Relaxed structures from a DFT study of a neutral Y atom on Al's site in clean AlN(000-1)-2×2 with Al adatoms

They can include metastable forms and reference structures, such as a clean host or a free molecule. Learned potentials proposed many of the starting structures, and made any amorphous part.

A slab (Al62H18N63Y), relaxed in r2SCAN+rVV10 with the first 45 atoms held:
144
Lattice="10.7519 0 0 -5.3759 9.3114 0 0 0 27.5" pbc="T T F"
H 3.158 0.852 6
H 8.435 2.309 6
H -0.841 3.047 6
H -2.218 3.955 6
H 3.059 5.413 6
H 4.535 6.151 6
H 3.158 7.059 6
H -2.317 8.517 6
H -0.841 9.255 6
N 3.584 0 6.337
N -1.792 3.104 6.337
N 3.584 6.208 6.337
H 8.96 0 6.707
H 0.896 1.552 6.707
H 6.272 1.552 6.707
H 3.584 3.104 6.707
H 0.896 4.656 6.707
H 6.272 4.656 6.707
H -1.792 6.208 6.707
H -4.48 7.76 6.707
H 0.896 7.76 6.707
Al 3.584 0 8.287
Al 8.96 0 8.287
Al 0.896 1.552 8.287
Al 6.272 1.552 8.287
Al -1.792 3.104 8.287
Al 3.584 3.104 8.287
Al 0.896 4.656 8.287
Al 6.272 4.656 8.287
Al -1.792 6.208 8.287
Al 3.584 6.208 8.287
Al -4.48 7.76 8.287
Al 0.896 7.76 8.287
N 1.792 0 8.875
N 7.168 0 8.875
N -0.896 1.552 8.875
N 4.48 1.552 8.875
N 1.792 3.104 8.875
N 7.168 3.104 8.875
N -0.896 4.656 8.875
N 4.48 4.656 8.875
N -3.584 6.208 8.875
N 1.792 6.208 8.875
N -0.896 7.76 8.875
N 4.48 7.76 8.875
Al 7.168 0.002 10.751
Al 4.479 1.551 10.766
Al 9.853 1.553 10.76
Al 1.793 3.105 10.751
Al 7.171 3.103 10.76
Al -0.896 4.654 10.766
Al 4.478 4.657 10.76
Al -3.583 6.209 10.751
Al 1.795 6.206 10.76
Al -0.898 7.761 10.76
Al 4.479 7.757 10.766
Al -3.582 9.31 10.76
N 8.959 0.002 11.378
N 0.895 1.551 11.367
N 6.273 1.553 11.378
N 3.583 3.106 11.378
N 8.959 3.102 11.382
N 0.899 4.657 11.379
N 6.272 4.655 11.367
N -1.791 6.21 11.378
N 3.583 6.205 11.382
N -4.478 7.76 11.378
N 0.895 7.759 11.367
N -1.794 9.31 11.382
Al 0.896 1.551 13.242
Al 6.273 4.656 13.242
Al 0.896 7.76 13.242
Al 3.582 0 13.264
Al 8.958 0 13.261
Al 6.273 1.553 13.261
Al -1.791 3.102 13.264
Al 3.582 3.107 13.262
Al 0.9 4.656 13.262
Al -1.791 6.209 13.261
Al 3.582 6.204 13.266
Al -4.479 7.758 13.261
N 1.785 0.009 13.878
N -0.885 1.55 13.878
N 4.479 1.554 13.855
N 1.785 3.091 13.879
N 7.164 3.114 13.878
N -0.894 4.656 13.855
N 4.494 4.655 13.88
N 1.785 6.22 13.88
N 7.164 6.197 13.877
N -0.885 7.761 13.878
N 4.479 7.758 13.855
N 1.785 9.303 13.877
Al 4.475 1.561 15.726
Al -0.885 4.656 15.726
Al 4.475 7.75 15.726
Al 1.779 0.009 15.763
Al -0.882 1.546 15.763
Al 1.782 3.087 15.766
Al 7.166 3.119 15.763
Al 4.499 4.655 15.767
Al 1.782 6.224 15.767
Al 7.166 6.192 15.762
Al -0.881 7.765 15.763
Al 1.78 9.302 15.762
N 3.578 0.003 16.317
N 6.272 1.558 16.318
N -1.787 3.1 16.317
N 3.578 3.115 16.322
N 0.908 4.656 16.322
N -1.787 6.211 16.318
N 3.578 6.197 16.322
N 6.272 7.753 16.317
N 3.578 9.309 16.318
N 0.89 1.541 16.503
N 6.284 4.656 16.503
N 0.89 7.77 16.503
Al 3.632 0.117 18.172
Al 6.146 1.569 18.172
Al 3.613 3.052 18.185
Al -1.715 3.204 18.172
Al 0.837 4.656 18.185
Al -1.715 6.107 18.172
Al 3.613 6.259 18.185
Al 6.146 7.742 18.172
Al 3.632 9.194 18.172
Al 0.891 1.543 18.479
Al 6.283 4.656 18.479
Al 0.891 7.769 18.479
N 4.463 1.58 18.759
N -0.863 4.656 18.759
N 4.463 7.731 18.759
N 7.218 0.113 18.921
N 9.732 1.538 18.921
N 7.241 3.004 18.921
N 1.828 3.167 18.938
N 4.407 4.656 18.938
N 1.828 6.144 18.938
N -3.511 6.308 18.921
N -1.019 7.773 18.921
N -3.534 9.198 18.921
Al 8.064 1.552 19.719
Al -2.688 7.759 19.72
Y 2.688 4.656 20.295

A slab (Al62H18N63Y), relaxed in r2SCAN+rVV10 with the first 45 atoms held:
144
Lattice="10.7519 0 0 -5.3759 9.3114 0 0 0 27.5" pbc="T T F"
H 3.158 0.852 6
H 8.435 2.309 6
H -0.841 3.047 6
H -2.218 3.955 6
H 3.059 5.413 6
H 4.535 6.151 6
H 3.158 7.059 6
H -2.317 8.517 6
H -0.841 9.255 6
N 3.584 0 6.337
N -1.792 3.104 6.337
N 3.584 6.208 6.337
H 8.96 0 6.707
H 0.896 1.552 6.707
H 6.272 1.552 6.707
H 3.584 3.104 6.707
H 0.896 4.656 6.707
H 6.272 4.656 6.707
H -1.792 6.208 6.707
H -4.48 7.76 6.707
H 0.896 7.76 6.707
Al 3.584 0 8.287
Al 8.96 0 8.287
Al 0.896 1.552 8.287
Al 6.272 1.552 8.287
Al -1.792 3.104 8.287
Al 3.584 3.104 8.287
Al 0.896 4.656 8.287
Al 6.272 4.656 8.287
Al -1.792 6.208 8.287
Al 3.584 6.208 8.287
Al -4.48 7.76 8.287
Al 0.896 7.76 8.287
N 1.792 0 8.875
N 7.168 0 8.875
N -0.896 1.552 8.875
N 4.48 1.552 8.875
N 1.792 3.104 8.875
N 7.168 3.104 8.875
N -0.896 4.656 8.875
N 4.48 4.656 8.875
N -3.584 6.208 8.875
N 1.792 6.208 8.875
N -0.896 7.76 8.875
N 4.48 7.76 8.875
Al 1.794 0 10.761
Al 7.167 0.002 10.752
Al -0.897 1.553 10.761
Al 4.479 1.55 10.765
Al 1.792 3.104 10.752
Al 7.169 3.102 10.761
Al -0.897 4.653 10.765
Al 4.477 4.659 10.761
Al -3.582 6.208 10.752
Al 1.796 6.207 10.761
Al -0.899 7.76 10.761
Al 4.479 7.758 10.764
N 8.959 0.002 11.376
N 0.895 1.551 11.373
N 6.271 1.553 11.382
N 3.584 3.106 11.376
N 8.958 3.102 11.379
N 0.898 4.657 11.376
N 6.271 4.655 11.366
N -1.791 6.207 11.382
N 3.584 6.208 11.386
N -4.478 7.76 11.376
N 0.895 7.758 11.366
N -1.793 9.309 11.38
Al 6.272 4.656 13.24
Al 0.896 7.759 13.24
Al 8.958 0.004 13.257
Al 0.896 1.552 13.253
Al 6.266 1.552 13.268
Al 3.582 3.108 13.257
Al 8.958 3.1 13.261
Al 0.901 4.656 13.257
Al -1.789 6.202 13.268
Al 3.587 6.213 13.271
Al -4.475 7.759 13.257
Al -1.794 9.307 13.26
N 1.79 0.003 13.876
N -0.892 1.552 13.876
N 4.467 1.552 13.864
N 1.79 3.101 13.875
N 7.161 3.114 13.876
N -0.889 4.645 13.864
N 4.492 4.656 13.876
N 1.786 6.219 13.876
N 7.162 6.197 13.875
N -0.883 7.759 13.876
N 4.487 7.771 13.864
N 1.785 9.301 13.875
Al 4.445 1.552 15.739
Al -0.878 4.626 15.739
Al 4.498 7.79 15.739
Al 1.787 0.008 15.762
Al -0.886 1.552 15.762
Al 1.787 3.095 15.761
Al 7.153 3.116 15.759
Al 4.498 4.663 15.759
Al 1.789 6.227 15.759
Al 7.165 6.189 15.758
Al -0.878 7.752 15.759
Al 1.777 9.3 15.758
N 8.941 0.019 16.348
N 6.249 1.552 16.293
N 3.577 3.129 16.348
N 8.941 3.085 16.348
N 0.922 4.662 16.348
N -1.781 6.188 16.293
N 3.596 6.228 16.292
N -4.454 7.752 16.348
N -1.799 9.286 16.348
N 0.896 1.552 16.444
N 6.272 4.656 16.494
N 0.896 7.76 16.494
Al 6.065 1.552 18.123
Al -1.689 6.028 18.123
Al 3.687 6.386 18.123
Al 3.654 0.006 18.223
Al 3.654 3.098 18.223
Al -1.822 3.167 18.223
Al 0.856 4.713 18.223
Al 6.232 7.702 18.223
Al 3.554 9.248 18.224
Al 6.272 4.656 18.472
Al 0.896 7.759 18.472
N 4.39 1.552 18.744
N -0.851 4.578 18.744
N 4.525 7.837 18.744
Y 0.896 1.552 18.78
N 7.101 0.102 18.914
N 7.101 3.002 18.914
N 4.425 4.765 18.913
N -3.462 6.2 18.914
N 1.914 6.215 18.913
N -0.951 7.65 18.914
N 9.468 1.552 19.094
N 1.986 3.44 19.094
N -3.39 8.975 19.094
Al 7.814 1.552 19.791
Al 2.813 4.872 19.791
Al -2.563 7.543 19.791

A slab (Al62H18N63Y), relaxed in r2SCAN+rVV10 with the first 45 atoms held:
144
Lattice="10.7519 0 0 -5.3759 9.3114 0 0 0 27.5" pbc="T T F"
H 3.158 0.852 6
H 8.435 2.309 6
H -0.841 3.047 6
H -2.218 3.955 6
H 3.059 5.413 6
H 4.535 6.151 6
H 3.158 7.059 6
H -2.317 8.517 6
H -0.841 9.255 6
N 3.584 0 6.337
N -1.792 3.104 6.337
N 3.584 6.208 6.337
H 8.96 0 6.707
H 0.896 1.552 6.707
H 6.272 1.552 6.707
H 3.584 3.104 6.707
H 0.896 4.656 6.707
H 6.272 4.656 6.707
H -1.792 6.208 6.707
H -4.48 7.76 6.707
H 0.896 7.76 6.707
Al 3.584 0 8.287
Al 8.96 0 8.287
Al 0.896 1.552 8.287
Al 6.272 1.552 8.287
Al -1.792 3.104 8.287
Al 3.584 3.104 8.287
Al 0.896 4.656 8.287
Al 6.272 4.656 8.287
Al -1.792 6.208 8.287
Al 3.584 6.208 8.287
Al -4.48 7.76 8.287
Al 0.896 7.76 8.287
N 1.792 0 8.875
N 7.168 0 8.875
N -0.896 1.552 8.875
N 4.48 1.552 8.875
N 1.792 3.104 8.875
N 7.168 3.104 8.875
N -0.896 4.656 8.875
N 4.48 4.656 8.875
N -3.584 6.208 8.875
N 1.792 6.208 8.875
N -0.896 7.76 8.875
N 4.48 7.76 8.875
Al 7.172 -0.001 10.751
Al 4.478 1.552 10.77
Al 9.852 1.554 10.761
Al 1.794 3.106 10.755
Al 7.175 3.104 10.757
Al -0.899 4.654 10.767
Al 4.475 4.657 10.764
Al -3.583 6.21 10.752
Al 1.793 6.208 10.757
Al -0.899 7.757 10.76
Al 4.48 7.759 10.767
Al -3.585 9.307 10.757
N 8.962 0.002 11.385
N 0.893 1.547 11.36
N 6.282 1.553 11.366
N -1.792 3.102 11.391
N 3.583 3.108 11.385
N 0.895 4.663 11.375
N 6.275 4.655 11.36
N -1.794 6.207 11.385
N 3.579 6.211 11.379
N -4.479 7.759 11.387
N 0.895 7.758 11.37
N -1.798 9.302 11.369
Al 0.89 1.55 13.23
Al 6.288 1.549 13.242
Al 6.277 4.66 13.23
Al 0.898 7.755 13.246
Al -1.797 9.296 13.245
Al 8.965 0.001 13.272
Al -1.792 3.104 13.279
Al 3.582 3.107 13.282
Al 0.89 4.664 13.256
Al -1.795 6.204 13.272
Al 3.58 6.217 13.259
Al -4.48 7.76 13.275
N 4.495 1.525 13.793
N 1.759 3.096 13.847
N 4.503 4.68 13.848
N 1.786 0.018 13.888
N -0.88 1.553 13.892
N 7.155 3.118 13.888
N -0.895 4.656 13.874
N 1.787 6.216 13.902
N 7.159 6.194 13.891
N -0.883 7.754 13.877
N 4.479 7.759 13.874
N 1.79 9.298 13.876
Al 4.498 1.521 15.642
Al 1.77 3.096 15.722
Al 4.498 4.671 15.723
Al 1.787 0.028 15.781
Al -0.873 1.559 15.781
Al 7.146 3.122 15.781
Al -0.894 4.652 15.751
Al 1.787 6.215 15.801
Al 7.15 6.191 15.78
Al -0.877 7.748 15.759
Al 4.482 7.756 15.751
Al 1.792 9.289 15.759
N 3.595 3.084 16.09
N 8.962 0.012 16.318
N 6.272 1.543 16.312
N 8.945 3.096 16.324
N -1.804 6.211 16.318
N -4.466 7.768 16.324
N -1.785 9.307 16.312
N 0.907 4.646 16.366
N 3.586 6.193 16.366
N 0.892 7.767 16.528
N 0.913 1.575 16.567
N 6.243 4.653 16.567
Al 6.235 1.452 18.166
Al -1.768 3.196 18.182
Al 0.743 4.674 18.245
Al -1.767 6.103 18.174
Al 3.644 6.35 18.245
Al 6.18 7.784 18.182
Al 3.661 9.237 18.174
Al -1.687 9.293 18.166
Y 3.675 2.946 18.254
Al 0.886 7.776 18.531
Al 0.853 1.579 18.606
Al 6.27 4.707 18.606
N -0.955 4.653 18.751
N 4.511 7.809 18.751
N 7.301 0.072 18.947
N 4.653 1.251 18.905
N 7.201 2.98 18.946
N 1.825 6.15 18.949
N -1.025 7.68 18.946
N -3.494 9.221 18.946
N 9.716 1.568 18.953
N -3.528 6.336 18.953
N 1.678 3.289 19.194
N 4.376 4.847 19.194
Al 8.063 1.544 19.781
Al -2.681 7.757 19.781
Al 2.618 4.776 19.88

A slab (Al62H18N63Y), relaxed in r2SCAN+rVV10 with the first 45 atoms held:
144
Lattice="10.7519 0 0 -5.3759 9.3114 0 0 0 27.5" pbc="T T F"
H 3.158 0.852 6
H 8.435 2.309 6
H -0.841 3.047 6
H -2.218 3.955 6
H 3.059 5.413 6
H 4.535 6.151 6
H 3.158 7.059 6
H -2.317 8.517 6
H -0.841 9.255 6
N 3.584 0 6.337
N -1.792 3.104 6.337
N 3.584 6.208 6.337
H 8.96 0 6.707
H 0.896 1.552 6.707
H 6.272 1.552 6.707
H 3.584 3.104 6.707
H 0.896 4.656 6.707
H 6.272 4.656 6.707
H -1.792 6.208 6.707
H -4.48 7.76 6.707
H 0.896 7.76 6.707
Al 3.584 0 8.287
Al 8.96 0 8.287
Al 0.896 1.552 8.287
Al 6.272 1.552 8.287
Al -1.792 3.104 8.287
Al 3.584 3.104 8.287
Al 0.896 4.656 8.287
Al 6.272 4.656 8.287
Al -1.792 6.208 8.287
Al 3.584 6.208 8.287
Al -4.48 7.76 8.287
Al 0.896 7.76 8.287
N 1.792 0 8.875
N 7.168 0 8.875
N -0.896 1.552 8.875
N 4.48 1.552 8.875
N 1.792 3.104 8.875
N 7.168 3.104 8.875
N -0.896 4.656 8.875
N 4.48 4.656 8.875
N -3.584 6.208 8.875
N 1.792 6.208 8.875
N -0.896 7.76 8.875
N 4.48 7.76 8.875
Al 7.169 0.001 10.756
Al 4.485 1.546 10.761
Al 9.846 1.549 10.755
Al 1.794 3.107 10.764
Al 7.173 3.102 10.764
Al -0.904 4.657 10.761
Al 4.485 4.662 10.754
Al -3.583 6.209 10.756
Al 1.794 6.215 10.754
Al -0.901 7.763 10.764
Al 4.478 7.756 10.772
Al -3.582 9.302 10.755
N 0.884 1.531 11.337
N 3.608 3.106 11.345
N 0.886 4.677 11.346
N 8.959 0 11.391
N 6.277 1.553 11.386
N -1.79 3.099 11.394
N 6.276 4.654 11.374
N -1.794 6.213 11.386
N 3.581 6.203 11.391
N -4.479 7.758 11.391
N 0.892 7.762 11.374
N -1.797 9.31 11.395
Al 0.886 1.535 13.198
Al 3.609 3.109 13.217
Al 0.888 4.68 13.217
Al 3.577 0.001 13.284
Al 6.279 1.552 13.271
Al -1.788 3.098 13.284
Al 6.279 4.652 13.25
Al -1.796 6.213 13.271
Al 3.58 6.201 13.28
Al 0.89 7.764 13.25
Al 6.268 7.754 13.278
Al 3.582 9.305 13.278
N 1.792 3.104 13.67
N 1.775 0.016 13.914
N -0.874 1.545 13.914
N 4.482 1.553 13.869
N 7.167 3.112 13.904
N -0.896 4.658 13.869
N 4.5 4.653 13.896
N 1.78 6.224 13.895
N 7.162 6.193 13.89
N -0.889 7.762 13.904
N 4.476 7.753 13.879
N 1.783 9.299 13.89
Al 4.543 1.528 15.746
Al -0.948 4.698 15.746
Al 9.813 1.477 15.815
Al 7.172 3.108 15.8
Al 4.561 4.663 15.794
Al 7.154 6.174 15.781
Al 1.757 6.282 15.794
Al 4.464 7.732 15.758
Al -0.895 7.765 15.8
Al -3.627 9.237 15.815
Al 1.77 9.283 15.781
Y 1.753 3.036 15.851
N 6.316 1.531 16.347
N -1.832 6.235 16.348
N 3.563 6.172 16.344
N 6.254 7.688 16.348
N 3.532 9.26 16.348
N 3.559 0.009 16.352
N -1.771 3.087 16.352
N 3.83 3.097 16.419
N 0.767 4.865 16.419
N 6.319 4.654 16.554
N 0.871 7.799 16.554
N 0.736 1.274 16.693
Al 3.626 0.08 18.225
Al 6.162 1.523 18.202
Al 3.719 2.985 18.248
Al -1.744 3.181 18.226
Al 0.726 4.713 18.248
Al -1.762 6.098 18.202
Al 3.633 6.292 18.206
Al 6.157 7.743 18.21
Al 3.627 9.204 18.21
Al 6.282 4.646 18.55
Al 0.882 7.763 18.549
Al 0.851 1.474 18.597
N 4.497 1.503 18.834
N -0.946 4.646 18.834
N 4.474 7.748 18.77
N 1.846 3.197 18.863
N 7.221 0.088 18.975
N 9.702 1.536 19.015
N 7.212 2.977 18.959
N 4.361 4.65 18.99
N 1.847 6.102 18.99
N -3.534 6.298 18.975
N -1.028 7.734 18.959
N -3.521 9.17 19.014
Al 8.032 1.535 19.799
Al 2.676 4.634 19.751
Al -2.686 7.723 19.799

A slab (Al62H18N63Y), relaxed in r2SCAN+rVV10 with the first 45 atoms held:
144
Lattice="10.7519 0 0 -5.3759 9.3114 0 0 0 27.5" pbc="T T F"
H 3.158 0.852 6
H 8.435 2.309 6
H -0.841 3.047 6
H -2.218 3.955 6
H 3.059 5.413 6
H 4.535 6.151 6
H 3.158 7.059 6
H -2.317 8.517 6
H -0.841 9.255 6
N 3.584 0 6.337
N -1.792 3.104 6.337
N 3.584 6.208 6.337
H 8.96 0 6.707
H 0.896 1.552 6.707
H 6.272 1.552 6.707
H 3.584 3.104 6.707
H 0.896 4.656 6.707
H 6.272 4.656 6.707
H -1.792 6.208 6.707
H -4.48 7.76 6.707
H 0.896 7.76 6.707
Al 3.584 0 8.287
Al 8.96 0 8.287
Al 0.896 1.552 8.287
Al 6.272 1.552 8.287
Al -1.792 3.104 8.287
Al 3.584 3.104 8.287
Al 0.896 4.656 8.287
Al 6.272 4.656 8.287
Al -1.792 6.208 8.287
Al 3.584 6.208 8.287
Al -4.48 7.76 8.287
Al 0.896 7.76 8.287
N 1.792 0 8.875
N 7.168 0 8.875
N -0.896 1.552 8.875
N 4.48 1.552 8.875
N 1.792 3.104 8.875
N 7.168 3.104 8.875
N -0.896 4.656 8.875
N 4.48 4.656 8.875
N -3.584 6.208 8.875
N 1.792 6.208 8.875
N -0.896 7.76 8.875
N 4.48 7.76 8.875
Al 1.786 3.109 10.746
Al 1.8 9.309 10.746
Al -0.897 1.553 10.764
Al 4.479 1.55 10.784
Al 7.178 3.107 10.755
Al -0.897 4.654 10.77
Al 4.478 4.666 10.754
Al -3.584 6.207 10.755
Al 1.794 6.208 10.764
Al -0.898 7.753 10.754
Al 4.479 7.758 10.77
Al -3.589 9.306 10.754
N 6.299 1.553 11.347
N 3.571 3.128 11.347
N 8.964 0.003 11.387
N 0.897 1.551 11.377
N -1.789 3.101 11.391
N 0.896 4.661 11.387
N 6.27 4.653 11.377
N -1.794 6.206 11.387
N 3.58 6.209 11.391
N 0.894 7.76 11.377
N 6.272 7.757 11.387
N -1.806 9.288 11.351
Al 6.296 1.552 13.219
Al 3.572 3.125 13.219
Al -1.804 9.29 13.222
Al 8.966 0.004 13.272
Al 0.899 1.552 13.257
Al -1.787 3.1 13.276
Al 0.896 4.662 13.272
Al 6.27 4.653 13.258
Al -1.798 6.205 13.272
Al 3.578 6.211 13.276
Al 0.894 7.762 13.257
Al 6.272 7.753 13.272
N 4.48 1.552 13.646
N 1.784 0.006 13.9
N -0.878 1.552 13.906
N 1.785 3.098 13.899
N 7.166 3.113 13.9
N -0.896 4.656 13.867
N 4.489 4.659 13.9
N 1.783 6.223 13.906
N 7.159 6.193 13.904
N -0.887 7.756 13.9
N 4.48 7.76 13.867
N 1.79 9.302 13.899
Al -0.896 4.656 15.74
Al 4.48 7.76 15.74
Al -0.863 1.552 15.802
Y 4.48 1.552 15.831
Al 1.729 3.147 15.795
Al 7.236 3.137 15.796
Al 4.474 4.731 15.796
Al 1.775 6.236 15.802
Al 7.151 6.179 15.801
Al -0.902 7.684 15.796
Al -3.647 9.269 15.796
Al 1.86 9.279 15.795
N 6.568 1.552 16.43
N -1.736 3.113 16.358
N 3.436 3.361 16.43
N 0.86 4.699 16.358
N -1.812 6.155 16.358
N 3.564 6.26 16.357
N 6.236 7.716 16.358
N -1.94 9.055 16.429
N 3.639 9.302 16.358
N 0.92 1.552 16.559
N 6.26 4.636 16.559
N 0.884 7.78 16.559
Al 3.598 0.025 18.226
Al 6.243 1.552 18.226
Al 3.598 3.079 18.227
Al -1.723 3.202 18.219
Al 0.777 4.667 18.219
Al -1.742 6.099 18.219
Al 3.634 6.316 18.219
Al 6.153 7.749 18.219
Al 3.653 9.214 18.219
N 4.48 1.552 18.504
Al 0.904 1.552 18.57
Al 6.268 4.649 18.57
Al 0.892 7.767 18.57
N -0.896 4.656 18.818
N 4.48 7.76 18.817
N 7.245 0.104 19.023
N 9.746 1.552 18.972
N 7.245 3 19.023
N 1.843 3.223 19.023
N 4.351 4.671 19.023
N 1.847 6.113 18.972
N -3.529 6.303 18.972
N -1.025 7.745 19.022
N -3.532 9.193 19.022
Al 8.102 1.552 19.822
Al 2.669 4.689 19.822
Al -2.707 7.727 19.822

A slab (Al62H18N63Y), relaxed in r2SCAN+rVV10 with the first 45 atoms held:
144
Lattice="10.7519 0 0 -5.3759 9.3114 0 0 0 27.5" pbc="T T F"
H 3.158 0.852 6
H 8.435 2.309 6
H -0.841 3.047 6
H -2.218 3.955 6
H 3.059 5.413 6
H 4.535 6.151 6
H 3.158 7.059 6
H -2.317 8.517 6
H -0.841 9.255 6
N 3.584 0 6.337
N -1.792 3.104 6.337
N 3.584 6.208 6.337
H 8.96 0 6.707
H 0.896 1.552 6.707
H 6.272 1.552 6.707
H 3.584 3.104 6.707
H 0.896 4.656 6.707
H 6.272 4.656 6.707
H -1.792 6.208 6.707
H -4.48 7.76 6.707
H 0.896 7.76 6.707
Al 3.584 0 8.287
Al 8.96 0 8.287
Al 0.896 1.552 8.287
Al 6.272 1.552 8.287
Al -1.792 3.104 8.287
Al 3.584 3.104 8.287
Al 0.896 4.656 8.287
Al 6.272 4.656 8.287
Al -1.792 6.208 8.287
Al 3.584 6.208 8.287
Al -4.48 7.76 8.287
Al 0.896 7.76 8.287
N 1.792 0 8.875
N 7.168 0 8.875
N -0.896 1.552 8.875
N 4.48 1.552 8.875
N 1.792 3.104 8.875
N 7.168 3.104 8.875
N -0.896 4.656 8.875
N 4.48 4.656 8.875
N -3.584 6.208 8.875
N 1.792 6.208 8.875
N -0.896 7.76 8.875
N 4.48 7.76 8.875
Al 9.831 1.552 10.734
Al 1.803 3.122 10.726
Al -3.571 9.291 10.734
Al 7.163 0.002 10.758
Al 4.475 1.55 10.78
Al 7.165 3.1 10.767
Al -0.895 4.65 10.78
Al 4.478 4.662 10.767
Al -3.58 6.205 10.758
Al 1.798 6.209 10.767
Al -0.898 7.756 10.767
Al 4.481 7.761 10.78
N 0.894 1.549 11.174
N 8.954 0.003 11.403
N 6.27 1.552 11.398
N 3.585 3.11 11.403
N 8.954 3.1 11.407
N 0.901 4.66 11.403
N 6.271 4.654 11.377
N -1.79 6.206 11.399
N 3.584 6.208 11.403
N -4.475 7.756 11.403
N 0.895 7.758 11.377
N -1.792 9.304 11.407
Y 0.896 1.552 13.323
Al 6.256 1.552 13.294
Al 8.885 3.117 13.304
Al 3.633 3.161 13.301
Al 0.921 4.727 13.301
Al 6.272 4.655 13.26
Al -1.784 6.194 13.294
Al 3.591 6.22 13.297
Al 6.297 7.688 13.3
Al 0.896 7.759 13.26
Al -1.743 9.253 13.304
Al 3.509 9.297 13.3
N 4.458 1.552 13.888
N 7.107 3.124 13.92
N -0.885 4.637 13.888
N 4.529 4.697 13.92
N 7.18 6.144 13.918
N 1.804 6.271 13.92
N -0.848 7.717 13.92
N 4.491 7.778 13.888
N 1.731 9.29 13.919
N 9.6 1.551 14.006
N 1.92 3.326 14.006
N -3.456 9.089 14.006
Al 4.48 1.552 15.77
Al 7.147 3.123 15.812
Al -0.896 4.656 15.77
Al 4.507 4.664 15.812
Al 1.785 6.235 15.812
Al 7.161 6.179 15.811
Al -0.869 7.751 15.812
Al 4.48 7.759 15.77
Al 1.771 9.292 15.811
Al 9.801 1.551 15.853
Al 1.82 3.152 15.852
Al -3.557 9.263 15.853
N 6.277 1.552 16.364
N 3.612 3.112 16.387
N 8.938 3.124 16.387
N 0.889 4.684 16.387
N -1.795 6.212 16.364
N 3.581 6.203 16.364
N 6.265 7.73 16.387
N -1.764 9.303 16.387
N 3.562 9.291 16.387
N 0.896 1.552 16.496
N 6.272 4.656 16.581
N 0.896 7.759 16.581
Al 3.658 0.098 18.235
Al 6.164 1.552 18.223
Al 3.658 3.005 18.235
Al -1.744 3.217 18.235
Al 0.774 4.67 18.236
Al -1.738 6.114 18.223
Al 3.638 6.3 18.223
Al 6.15 7.744 18.235
Al 3.632 9.198 18.235
Al 0.896 1.552 18.535
Al 6.272 4.656 18.569
Al 0.896 7.759 18.569
N 4.491 1.552 18.82
N -0.902 4.665 18.821
N 4.474 7.75 18.82
N 7.229 0.106 18.99
N 9.734 1.552 18.959
N 7.229 2.997 18.99
N 1.853 3.209 18.959
N 4.357 4.655 18.99
N 1.853 6.101 18.99
N -3.523 6.314 18.99
N -1.019 7.759 18.99
N -3.523 9.205 18.959
Al 8.069 1.552 19.793
Al 2.686 4.651 19.793
Al -2.69 7.763 19.793
